Calculated properties

HSE06 on r2SCAN geometries gives a Zn atom (bonded to 4 O; 2.93 Å from the defect) at interstitial H (charge +1; as a hydroxyl; nearest metals Zn at 2.4 Å, Ga at 2.5 Å, In at 2.8 Å, In at 2.9 Å and Zn at 2.9 Å) in a-InGaZnO₄ (remark: such values missed their lab check; a learned potential made the glass; includes a lasting rearrangement of the glass) a ⁶⁷Zn quadrupole coupling constant (C_Q) of 16.3 MHz.
RPBE//rev-vdW-DF2 predicts that the reaction Ru(C6H6)(chd)* → Ru(cyclo[CCHCHCHCHCH])(chd)* + H* on Ru(0001) precovered with 10.1 H per nm² (1.59 nm² cell, chd: 1,3-cyclohexadiene) (remark: the search may have missed a lower arrangement of the layer; any barrier to entering the layer is left out) has an apparent activation barrier, referenced to the gas-phase reactant of 1.02 eV.
BEEF-vdW on rescaled rev-vdW-DF2 geometries predicts that a single Sb dopant replacing a host atom 2.1 Å under the Cu(111) surface (remark: the same calculation in rev-vdW-DF2 missed its lab check on pure metals) has a formation energy of substitutional Sb at the Cu site relative to SbH₃(g) − 3/2 H₂(g) and Cu(s) of -0.70 eV and a solute segregation energy (zero at the corresponding site 4.1 Å deep, negative where this site is more stable) of 0.03 eV.
HISS gives F on O's site in amorphous In-Ga-Zn oxide (In:Ga:Zn = 2:1:3) (Fermi level at the conduction band minimum, against ½F2 and ½O2) (remark: a learned potential made the glass; not checked against measurements) a formation energy spread (1σ) over sites at charge +1 of 0.53 eV.
ωB97M(2) with measured sublimation enthalpies and rev-vdW-DF2's formation energy of the solid gives the reaction 4 Al(CH3)3(g) + 1/2 [ScI3]2(g) → Al3Sc(s) + AlI3(g) + 6 C2H6(g) (remark: the same calculation in ωB97M-V missed its lab check) a change in enthalpy on reaction, ΔH, at 298 K of -2.62 eV.
LC-ωPBE gives the dangling orbital on indium coordinated by two As and one O in the vicinity of the interface that HfO₂ forms with the In-terminated (001) surface of InAs (0.3 Å into the InAs from interface 1, the upper cation-terminated (001) face of InAs against HfO2, total charge 0, reaction: In• + HF → In-F + H) (remark: one path at one site in one model; the start was held apart, and is no minimum; the released atom ends up bonded, not free; the path dips below its start; not checked against measurements) an E_TS − E_IS of 0.34 eV and an E_FS − E_IS of -0.65 eV.
r2SCAN-D4//PBE0-D3(BJ) gives the gas-phase reaction NbBr5 + NH3 → NbBr4(NH2) + HBr (remark: not checked against measurements; the saddle lies below the separated products; the barrier from the reactants' complex may be much higher) a ΔH^‡ at 298 K for one step, referenced to isolated reactants of 27.7 kJ mol⁻¹.
harmonic transition-state theory on r2SCAN+rVV10//rev-vdW-DF2 predicts that BBB(ads) → B2(ads) + B(ads) on Al-terminated RuAl(100) (remark: the same calculation in rev-vdW-DF2 missed its lab check on barriers; the saddle has no imaginary mode on a rigid slab) has a decadic logarithm of the forward rate coefficient in s⁻¹ at 200 °C of -8.3, a decadic logarithm of the forward rate coefficient in s⁻¹ at 300 °C of -4.5, a decadic logarithm of the forward rate coefficient in s⁻¹ at 400 °C of -1.9 and a log10 of the site-normalized backward rate constant in s⁻¹ at unit coverages, 300 °C of 13.1.
CCSD(T)//ωB97X-D3(BJ) gives the gas-phase dissociative electron attachment e⁻ + GaCl(OMe) → Ga(OMe) + Cl⁻ (remark: not checked against measurements) a reaction threshold energy from thermochemistry at 0 K of -1.45 eV.
CCSD(T)//ωB97X-D3(BJ) predicts that H atom loss from gaseous BH(AsH₃) to form B(AsH₃) (remark: not checked against measurements; a ground state's spin is unsure; a species has a lower, rearranged form; the neutral has a lower form) has a D_0 of 3.50 eV.
r2SCAN-D4//ωB97X-D3(BJ) gives the electron-impact fragmentation of C₂F₃I gas into the positive ion CFI⁺ and the negative ion CF₂⁻ (parent molecule: trifluoroiodoethylene) (remark: not checked against measurements) a reaction threshold energy from thermochemistry at 0 K of 12.52 eV.
CCSD(T)//ωB97X-D3(BJ) gives gaseous NiO (name: nickel monoxide) (remark: not checked against measurements; a ground state's spin is unsure) an adiabatic electron affinity of 1.42 eV and a vertical detachment energy of the anion of 1.46 eV.
r2SCAN+rVV10 gives the reaction Ru(tmm)(CO)3 → C7H5O3Ru* + H* (by C-H scission; Ru(tmm)(CO)3 = tricarbonyl(trimethylenemethane)ruthenium) on bare Mo(110) (1.12 nm² cell) (remark: not checked against measurements) an energy change of reaction from isolated reactants to adsorbed products of -6.09 eV.
PBEsol + Boltzmann transport with a constant mean free path gives monoclinic BaTl₄ (C2/m) (r²SCAN geometry, b < c < a setting) (remark: the same calculation in r2SCAN missed its lab check) a Hall carrier concentration n_H at 295 K (from the magnitude of the mean R_H) of 1.90 ×10²² cm⁻³ and a Hall mobility μ_H at 295 K per nanometer of mean free path of 1.24 cm² V⁻¹ s⁻¹.
HISS predicts that an O vacancy with added N near the interface of amorphous Al2O3 on amorphous InGa3Zn2O8 (0.7 Å into the amorphous Al2O3 from interface 1) (remark: one site in one model; a lower structure may be missing; not checked against measurements) has a nitrogen binding energy (positive when bound, relative to the free atom) for E_F at the bottom of the conduction band of amorphous InGa₃Zn₂O₈ of 5.58 eV.
BEEF-vdW on rev-vdW-DF2 geometries gives an ordered monolayer of the carboxylic acid C13H26O2 (R-COOH → RCOO* + ½ H2, R = dodecyl) on clean TiN(100) surface (grafting density 3.2 molecules/nm², 2 per simulation cell) (remark: this kind of calculation missed its lab check; such changes were mostly too negative) a coating-induced work function change of 0.31 eV.